Calculated properties

compound	space group	case	theory	result
ordered Ti0.5Zr0.5N	C2/m	-	DFT-PBE	average nearest-neighbor distance around Ti (CN = 6) 2.196 Å
ordered Ba0.5Sr0.5O2	C2/m	superlattice, 2/2 stacking	DFT-PBEsol	average nearest-neighbor distance around Sr (CN = 8) 2.569 Å; average nearest-neighbor distance around Ba (CN = 8) 2.673 Å